We ran r2SCAN+rVV10 on the polar Pca2₁ phase of HfO₂ with 6.25 cat.% Ti ((001) film at -2% biaxial strain, one quasi-random Hf30Ti2O64 cell, uniform polarization reversal with oxygen crossing the cation planes, through Pbcm) (remark: this method missed its lab check; real films switch at far lower fields) and found that its Ec,int from the path's maximum slope, forward direction is 19.1 MV/cm and its intrinsic switching field from the maximum slope of the energy path, backward is 19.0 MV/cm.
When wurtzite AlN with Sc on 27.1% of the cation sites ((0001) film at +1% biaxial strain, one quasi-random Al35Sc13N48 cell, uniform polarization reversal through the layered hexagonal structure) is calculated with r2SCAN (remark: the same calculation in r2SCAN+rVV10 missed its lab check; real films switch at far lower fields), the Ec,int from the path's maximum slope, forward direction is 22.5 MV/cm and the intrinsic switching field from the maximum slope of the energy path, backward is 22.0 MV/cm.